When an In atom (neighbours O at 2.05, 2.05, 2.15, 2.24 and 2.28 Å; nearest metal Zn at 3.06 Å) in non-crystalline In–Ga–Zn oxide with [In]:[Ga]:[Zn] = 2:1:3 (quenched, defect-free, sample ID 4) is calculated with r2SCAN meta-GGA (remark: not checked against measurements; a learned potential made the glass), the initial-state In 1s binding energy relative to the average for indium in the defect-free film is 0.17 eV.